DFT results

orthorhombic Sr$_6$RhIr in #38 was studied in r²SCAN+rVV10, where its resistivity times mean free path along worst axis equals 45.3 ×10⁻¹⁶ Ω m².
Within r²SCAN, tetragonal BaCu$_4$Se$_4$ in #87 is found to have a resistivity times mean free path along worst axis of 30.6 ×10⁻¹⁶ Ω m².
Chevrel-phase HgMo$_6$S$_8$ was studied in r²SCAN, where its resistivity times mean free path along worst axis equals 35.1 ×10⁻¹⁶ Ω m².
orthorhombic PdPt$_{14}$Ge in #65 was studied in r²SCAN, where its resistivity times mean free path along worst axis equals 7.54 ×10⁻¹⁶ Ω m².